Computed values

| Crystal | Symmetry | Theory | D(EF) [per eV per atom] |
|---|---|---|---|
| InRh4Ti5 | P4/mmm, #123 | r2SCAN | 0.79 |
| K2PuZrS4 | P2/m | r2SCAN | 0.40 |
| IrYP | P6_3/mmc, #194 | r2SCAN | 0.57 |
| La2Ag5Cl12 | P-1 | r2SCAN+rVV10 | 0.24 |
| Cu3MgSc2 | P-3m1, #164 | r2SCAN | 0.60 |
| Cu4Ni2Sr3P6 | Immm, #71 | r2SCAN | 0.37 |
| Rh2ZrY2 | Immm, #71 | r2SCAN | 0.87 |
| ZnSn4 | I4/mmm | r2SCAN | 0.44 |